CaIrAl₄Si₂ [No. 123] ([100], [001] shear strain component = +3.6%) was studied in SOGGA, where its electronic DOS in a window of about ±0.2 eV centered on the Fermi energy equals 0.203 states/eV per atom, its energy relative to the unstrained structure equals 4.438 meV atom⁻¹ and its shear stress equals 2.230 GPa.